Calculated properties

A Zn atom (with a share of the trapped electrons; neighbours O at 1.97, 1.98 and 2.09 Å; nearest metal In at 2.58 Å; 1.84 Å from the defect) at an O vacancy (charge 0; the missing O was bonded to 2 In and 2 Zn; nearest metals In at 1.7 Å, Zn at 1.8 Å, In at 2.4 Å, Ga at 3.0 Å and Zn at 3.5 Å) in InGaZnO4 with an amorphous structure was studied in HSE06 on r²SCAN geometries (remark: such values missed their lab check; a learned potential made the glass; includes a lasting rearrangement of the glass), where its ⁶⁷Zn quadrupolar coupling constant C_Q equals 13.8 MHz and its η (EFG) equals 0.82.